Calculations on the aqueous cleavage of the Si-H bond of SiH(SiH3)2-H (a cluster model of silicon) by F⁻ (2 further explicit waters, etchant at 1 mol/L, associative path) with B3LYP-D4/C-PCM (remark: this method missed its lab check) yield a free energy rise between the two structures that determine the ωB97M-V barrier (25 °C) of 122.1 kJ/mol.
With r2SCAN ΔSCF on r2SCAN+rVV10 geometries, we obtain for an I atom (in HfI2; bonded to Hf) of the adsorbed product of the step O-H* + O-HfI3* → (O)2HfI2* + HI (earlier: HfI4 binds at O-H and loses I as HI) on HfO2(-111) (monoclinic, hydroxylated, 2.3 terminal OH nm⁻² + 2.3 bridging OH nm⁻²) (coverage 0.76 × 10¹⁴ cm⁻²) (remark: not checked against measurements; the product may have lower forms) a chemical shift ΔEb of the iodine 3d5/2 binding energy relative to iodine bonded to hafnium in HfI4 vapour of -2.15 eV, an initial-state I 3d5/2 chemical shift referenced to Hf-bonded I in the free HfI4 molecule of -1.48 eV and an I 3d5/2 core-level shift minus its initial-state part, relative to I bonded to Hf in gas-phase HfI4 of -0.67 eV.